optB86b-vdW gives trigonal HfZrO2 (space group P321, trigonal) (remark: doubtful: it includes the strain energy of another functional's geometry) an enthalpy of mixing ΔH_mix from the P-62m end members ZrO and HfO of 2.192 meV atom⁻¹.